Calculated properties

PBEsol on r2SCAN+rVV10 geometries gives an Sc_Al + O_N complex at the (21-30)-plane 180° domain wall in wurtzite AlN (IDB* inversion domain boundary, kinks every 2½ unit cells, wall step by motion of these kinks, defect charge +1, positions (0.333, 0.667, 0) and (0.667, 0.333, 0) in units of the nonpolar parent's lattice vectors, 1 defect per 82 Å² of wall) (remark: not checked against measurements; uncorrected for its images' field, which can attract the wall) a defect–domain-wall binding energy (positive = attractive) of 0.234 eV and an absolute domain-to-domain energy difference of the defect of 0.001 eV.
r2SCAN+rVV10//rev-vdW-DF2 predicts that CH2C(CH2)NCHC(ads) → CH2C(CH2)N(ads) + CHC(ads) on NiSi2(111) with Si termination (remark: the same calculation in rev-vdW-DF2 missed its lab check) has an energy barrier for the surface reaction from the adsorbed initial state of 1.45 eV.
optB88-vdW//rev-vdW-DF2 predicts that the reaction SiI3N(C(CH3)(NCH3))(CH3)* → SiI2N(C(CH3)(NCH3))(CH3)* + I* on Ni-terminated δ-Ni2Si(100) (axes b < a < c) (remark: the same calculation in rev-vdW-DF2 missed its lab check) has a transition-state energy relative to the gas-phase reactant of -1.95 eV.
scalar-relativistic r2SCAN predicts that an isolated pair of neutral S and Pb atoms (lowest electronic state found, classical scattering by the repulsive part of the potential, Pb striking S at rest, by laboratory energy) (remark: not checked against measurements) has an elastic stopping cross section at 746 eV of 776 eV Å², an elastic stopping cross section at 2239 eV of 1430 eV Å², an elastic stopping cross section at 7463 eV of 2570 eV Å² and an elastic stopping cross section at 22389 eV of 3910 eV Å².
ωB97M-V//ωB97X-D3(BJ) gives the gas-phase dissociation InCl(OiPr)⁺ → In(OiPr) + Cl⁺ (remark: not checked against measurements; the ion is at best metastable) a reaction energy for dissociation at 0 K of 7.59 eV.
ωB97M-V//ωB97X-D3(BJ) gives the gas-phase ion-pair formation e⁻ + Sn(nBu)Cl2 → Sn(nBu)Cl⁺ + Cl⁻ + e⁻ (remark: not checked against measurements) a thermochemical threshold at 0 K of 6.92 eV.
LDA predicts that wurtzite-type GaN with boron substituted on 4.17% of the cation sites ((0001) epitaxial film, biaxial strain of 0%, alloy modelled by one Ga46B2N48 SQS, spatially uniform P reversal passing through hexagonal BN-like layers) has a half of the polarisation reversal 2P_s along the c-axis of 139.0 μC/cm2.
ωB97M(2)//PBE0-D3(BJ) gives the gas-phase reaction YCl2(NiPr2) → YCl2 + NiPr2 (remark: not checked against measurements) a BDE_298 of 380.2 kJ/mol.
a collision-limit estimate on PBE0-D3(BJ) predicts that the gas-phase reaction Ta(OH)5 → Ta(OH)4 + OH (remark: not checked against measurements) has a log10 of the upper limit to the high-pressure-limit rate constant (s⁻¹) at 200 °C of -31.8, a log10 of the upper limit to the high-pressure-limit rate constant (s⁻¹) at 300 °C of -23.0 and a log10 of the upper limit to the high-pressure-limit rate constant (s⁻¹) at 400 °C of -16.8.
LAK on r2SCAN geometries gives an O atom (neighbours In at 2.13 Å (which has 5 O), In at 2.15 Å (6 O), In at 2.51 Å (6 O), In at 2.54 Å (6 O); 1.97 Å from the defect) at an O vacancy (charge +2; the missing O was bonded to 4 In; nearest metals In at 2.0 Å, In at 2.4 Å, In at 2.5 Å, In at 2.7 Å and In at 3.2 Å) in a-In2O3 (remark: such values missed their lab check; a learned potential made the glass; includes a lasting rearrangement of the glass) an oxygen-17 quadrupolar coupling C_Q of -1.39 MHz and a η (EFG) of 0.88.
PBEsol ΔSCF on r2SCAN+rVV10 geometries predicts that a C atom (in C4H11O2Si; bonded to 2 H, C and Si) of the adsorbed product of the step O-Si(nPr)(OMe)2* + H2O → O-Si(nPr)(OH)(OMe)* + MeOH (earlier: Si(nPr)(OMe)3 binds at O-H and loses OMe as MeOH) on α-cristobalite SiO2(101) with 4.9 single silanols per nm² (coverage 0.61 per nm²) (remark: not checked against measurements; the product may have lower forms) has a core-level C 1s binding-energy shift (relative to C bonded to 2 H, C and Si in gaseous Si(nPr)(OMe)3) of 0.18 eV.
HSE06 ΔSCF on r2SCAN geometries predicts that a Zn atom (neighbours O at 1.92, 1.94 and 2.14 Å; H at 1.68 Å; nearest metal Zn at 3.05 Å; 1.68 Å from the defect) at an O vacancy holding one H (charge +1; as H on metal; the missing O was bonded to 2 Ga and 2 Zn; nearest metals Zn at 1.8 Å, Zn at 2.0 Å, Ga at 2.5 Å, Zn at 3.0 Å and Ga at 3.0 Å) in amorphous Ga-Zn oxide (Ga:Zn = 1:1) (remark: not checked against measurements; a learned potential made the glass; without the cell's charged background, about 0.2 eV higher per unit of positive charge) has a ΔBE(Zn 2p) relative to the Zn mean in the defect-free film of 0.05 eV.
HSE06 + Boltzmann transport with a constant relaxation time predicts that CaZn11 (I41/amd) (r²SCAN geometry) (remark: the same calculation in r2SCAN missed its lab check on Hall coefficients for a constant mean free path; the mean Hall coefficient's sign depends on the scattering that is assumed) has an ordinary RH (B ∥ a, B → 0, 295 K) of -2.99 ×10⁻¹⁰ m³/C, a low-field ordinary RH (295 K, H ∥ c) of 0.101 ×10⁻¹⁰ m³/C and an orientationally averaged weak-field ordinary Hall coefficient at 295 K of -1.96 ×10⁻¹⁰ m³/C.
one-shot HSE06 on r2SCAN+rVV10 orbitals and geometries gives a freestanding (-111)-oriented monoclinic HfO2 (P21/c) thin film with a thickness of 6 cation layers (clean surfaces, 2 Dy substituting for Hf and 1 O vacancy per 44 Å² cell, dopants in the surface cation layer) (remark: not checked against measurements) a solution energy (taking up bixbyite Dy2O3 and giving off monoclinic HfO2) of -0.367 eV per Dy.
CCSD(T)//ωB97X-D3(BJ) gives the gas-phase oxidative addition Ir(C2H4)Cp + H2O → IrH(C2H4)Cp(OH) (remark: the same calculation in ωB97M-V missed its lab check on activation energies; its basis overbinds saddles with such heavy atoms, so the barrier is probably too low) a ΔH‡ (298 K, singlet path, vs. separated reactants) of 2.6 kJ/mol.
rev-vdW-DF2//r2SCAN+rVV10 gives CoCp(CO)2 adsorbed on amorphous HfO2 with 6.7 OH per nm² (coverage 0.84 per nm², intact) (remark: not checked against measurements; one small patch, and a learned potential made the glass) an E_ads (negative for stable adsorption) of -0.80 eV.
LAK on r2SCAN geometries predicts that a Zn atom (bonded to 4 O; 1.68 Å from the defect) at an O vacancy (charge 0; the missing O was bonded to 2 In, 1 Ga and 1 Zn; nearest metals Zn at 1.7 Å, Ga at 1.7 Å, In at 2.6 Å, In at 3.0 Å and In at 3.7 Å) in amorphous 3:2:1 indium-gallium-zinc oxide (remark: such values missed their lab check; a learned potential made the glass; the sign means little, as η is near 1) has a ⁶⁷Zn NMR quadrupolar coupling parameter C_Q of -13.1 MHz.
ωB97X-D3(BJ) gives gaseous CuF(NH2)⁻ (singlet, anion of: amidofluorocopper) a copper–fluorine distance of 1.837 Å, a copper–nitrogen distance of 1.864 Å and a θ_F-Cu-N of 177 deg.
optB88-vdW//rev-vdW-DF2 predicts that the formation of W((CH3)3CN)* and O* from WO((CH3)3CN)* on the (110) surface of tungsten (remark: this method puts whole depositions too far uphill; a bond is so stretched that an adsorbate may be little more than its pieces; a ligand is bound by another atom than usual) has a reaction energy with each species adsorbed separately of -0.24 eV.
HSE06 on r2SCAN geometries predicts that an O atom (neighbours In at 2.11 Å (which has 4 O), Zn at 2.12 Å (5 O), In at 2.16 Å (6 O), Zn at 2.19 Å (4 O); 2.54 Å from the defect) at an O vacancy (charge +1; the missing O was bonded to 3 In; nearest metals In at 1.9 Å, In at 2.2 Å, In at 2.9 Å, Zn at 3.1 Å and Zn at 3.2 Å) in amorphous In-Zn-O with In:Zn = 1:5 (remark: not checked against measurements; a learned potential made the glass; it may ionize in a larger cell; this form is never the stable one in HSE06) has a Fermi contact coupling A_iso of ¹⁷O of -54.3 MHz, a smallest-magnitude principal component of the oxygen-17 hyperfine interaction of -42.5 MHz, an intermediate-magnitude principal value of the ¹⁷O hyperfine tensor of -42.9 MHz and a ¹⁷O hyperfine coupling Azz (largest-magnitude principal value) of -77.4 MHz.
ωB97M-V//ωB97X-D3(BJ) gives the gas-phase dissociation CoCl2(PMe3) → CoCl2 + PMe3 (remark: not checked against measurements) a bond dissociation energy D_0 of 1.29 eV.
scalar-relativistic r2SCAN gives a free pair of neutral selenium and silver atoms (lowest of the calculated electronic states) an ε_HOMO(R = 0.7 Å) of -2.58 eV, an ε_HOMO(R = 0.8 Å) of -3.81 eV, an ε_HOMO(R = 0.9 Å) of -5.98 eV, an ε_HOMO(R = 1 Å) of -6.23 eV, an ε_HOMO(R = 1.1 Å) of -5.94 eV and an ε_HOMO(R = 1.2 Å) of -5.87 eV.
r2SCAN+rVV10 gives a (001) slab of ZrO2 in the polar orthorhombic Pca2_1 phase between the VO2 faces of shorted SrVO3(001) electrodes (8 cation planes thick, cubic perovskite SrVO3 strained to fit the film, abrupt single-domain model, polarization counted from cubic fluorite) (remark: not checked against measurements; the electrode is strained by up to 6.3%; an electrode reconstructed) a zero-field out-of-plane polarisation of the structure at the film centre, referenced to the cubic fluorite phase of 68.4 μC/cm2 and an out-of-plane strain at the film center relative to bulk with the same in-plane lattice parameters of -0.6 %.
r²SCAN predicts that the Σ61 (650)[001] symmetric tilt grain boundary in diamond-cubic Si (remark: may depend on the cell's size) has a minimum Si-Si distance of 2.28 Å.
transition-state theory on PBE0-D3(BJ) predicts that the gas-phase reaction Sn(OEt)2 → Sn(OH)(OEt) + C2H4 (remark: not checked against measurements) has a log10 of the HPL rate constant k∞ in s⁻¹ at 200 °C of -14.9, a log10 of the HPL rate constant k∞ in s⁻¹ at 300 °C of -9.8 and a log10 of the HPL rate constant k∞ in s⁻¹ at 400 °C of -6.3.
PBE0-D3(BJ) gives the gas-phase reaction SiI(CH3)3 → SiI(CH3)2 + CH3 (remark: not checked against measurements) an enthalpy change for the reaction at 298 K of 366.6 kJ/mol and an entropy of reaction at 298 K and 1 bar of 174 J/(mol K).
LAK on r2SCAN geometries gives an O atom (bonded to 1 In, 1 Ga and 2 Zn at 1.87 to 2.41 Å) in amorphous 1:1:4 indium-gallium-zinc oxide (defect-free, melt-quenched sample 2) (remark: such values missed their lab check; a learned potential made the glass) an oxygen-17 quadrupolar coupling C_Q of 3.63 MHz.
PBEsol predicts that randomly distributed Al_Zr substitutional defects in zirconium trialuminide (Al3Zr) (I4/mmm) (D023 phase, concentration of 23% on the Zr sublattice, or 5.8 per 100 total lattice sites) has a d_min(Zr–Zr) of 3.89 Å, a closest Zr···Al contact of 2.78 Å and a d_min(Al–Al) of 2.72 Å.
HSE06 ΔSCF on r2SCAN+rVV10 geometries gives an N atom (in C6H18HfN3; bonded to 2 C and Hf; N-C 1.45 Å, N-Hf 2.02 Å) of the adsorbed product of the step N-H* + Hf(NMe2)4 → N-Hf(NMe2)3* + HNMe2 on amorphous Si3N4 with 4.3 NH2 and 4.3 NH per nm² (coverage 0.86 per nm²) (remark: its lab check passed, but had no case like this; one small patch, and a learned potential made the glass; the surface is metastable, as it has a lower form; the product may have lower forms) a N 1s BE (vs. E_vac of the adsorbate-free surface, one-point calibration to experiment) of 402.24 eV and a binding energy offset of the nitrogen 1s photoemission peak from the substrate's own peak of 1.17 eV.
LAK on r2SCAN geometries gives a Zn atom (bonded to 4 O; 2.91 Å from the defect) at interstitial H (charge -1; as H on metal; nearest metals In at 1.8 Å, Zn at 2.2 Å, Zn at 2.9 Å, Zn at 2.9 Å and Ga at 3.1 Å) in amorphous 1:3:2 indium-gallium-zinc oxide (remark: such values missed their lab check; a learned potential made the glass; usually not the lowest form at this charge; includes a lasting rearrangement of the glass) a ⁶⁷Zn NMR quadrupolar coupling parameter C_Q of 22.5 MHz.
r²SCAN predicts that an Li atom inserted into amorphous Ga2O3 (εF = Eg/2, referenced to the VBM) (remark: not checked against measurements; a learned potential made the glass) has a thermodynamically stable charge state of 1 e.
HSE06 (relaxed in HSE06) gives STHs (O-O peroxide defect, q = +2) in a-In-Zn-O (In/Zn = 1/2) (on atoms within a few Å of an O site at the top of the valence band, originally bonded to Zn at 1.99 Å, In at 2.12 Å, In at 2.41 Å, Zn at 2.49 Å, Fermi level at the conduction band minimum, against the perfect film) (remark: a learned potential made the glass; not checked against measurements, and a related check on crystals missed; one site in one model) a defect formation energy, q = +2 of 2.64 eV.